{"formula": "gaseous Mo(tBu)F5", "case": "name: (tert-butyl)pentafluoromolybdenum", "xc": "ωB97X-D3(BJ)", "Mo-C distance (center to ligand) [Å]": 2.182, "shortest Mo-F distance (center to ligand) [Å]": 1.836, "longest Mo-F distance (center to ligand) [Å]": 1.859, "smallest C-Mo-F angle [degrees]": 78, "largest C-Mo-F angle [degrees]": 139, "smallest F-Mo-F angle [degrees]": 79}